crystal; method; remark; inverse interface capacitance 1/C_i (ions frozen) [m²/F]; ΔEOT (frozen ions) [Å]
R-3c Al2O3(0001) on Im-3m Ta(111); r2SCAN+rVV10; "an idealized interface; this method failed its lab check"; -0.5; -0.2
trigonal Ca(OH)2(0001) on a monolayer MoTe2 substrate; r2SCAN+rVV10; "an idealized interface; this method failed its lab check"; 7.7; 2.6
cubic LaAlO3(110) (distorted by relaxation) on a bcc W(110) substrate; r2SCAN+rVV10; "an idealized interface; this method failed its lab check"; -1.2; -0.4
hexagonal BeO(11-20) on a hexagonal Ti(10-10) substrate; r2SCAN+rVV10; "an idealized interface; this method failed its lab check"; -0.9; -0.3
tetragonal TeO2(100) on a fcc Ni(100) substrate; r2SCAN+rVV10; "an idealized interface; this method failed its lab check"; -0.9; -0.3
perovskite YScO3(110) on a hexagonal MoN(11-20) substrate; r2SCAN+rVV10; "an idealized interface; this method failed its lab check"; -0.6; -0.2
orthorhombic CaZrO3(010) on a hexagonal MoN(10-10) substrate; r2SCAN+rVV10; "an idealized interface; this method failed its lab check"; -0.4; -0.1
orthorhombic AlGaN2(010) on a hexagonal Ti(10-11) substrate, which rearranged; r2SCAN+rVV10; "an idealized interface; this method failed its lab check"; -1.1; -0.4